Simulation summary

| compound | system | theory | remark | result |
|---|---|---|---|---|
| free-standing rutile (P42/mnm) TiO2(110) slab with 6 cation layers | 2×1 cell, bare, doped with 1 Be for Ti and 1 O vacancy per 38 Å² cell, dopants in the middle layers | r2SCAN on r2SCAN+rVV10 geometries | not checked against measurements | solution energy (taking up wurtzite BeO and giving off rutile TiO2) 1.916 eV per Be; absolute change on doping in the vacuum-level difference between the two faces 0.10 eV |
| gas-phase dissociation SbCl2(NEt2) → SbCl2 + NEt2 | - | ωB97M-V//ωB97X-D3(BJ) | not checked against measurements | bond cleavage energy at 0 K 2.35 eV |